Calculated properties

## Li₂PO₂N (Cmc2₁, #36), wavelength: 532
crystal optics for second-harmonic generation (r2SCAN's bands, shifted to HSE06's gap) results
walk-off of the best phase-matched direction at 532 nm: 1.4 degrees
birefringence at 532 nm: 0.114
shortest phase-matched harmonic: 190 nm